With r²SCAN, we obtain for the (010) face of monoclinic Ga2 Nb3 O8 (No. 8) a surface energy of 0.99 J/m².